Calculated properties

MACE-MPA-0 (machine-learned potential) run on Ca1 O4 Y2 (Fd-3m) finished: atomic volume = 16.2 Å³ per atom
PBEsol run on UWC2 (Pnma), (001) surface, 16.5 Å film finished: electronic density of states near the Fermi level (within about 0.2 eV) = 0.990 states/eV per atom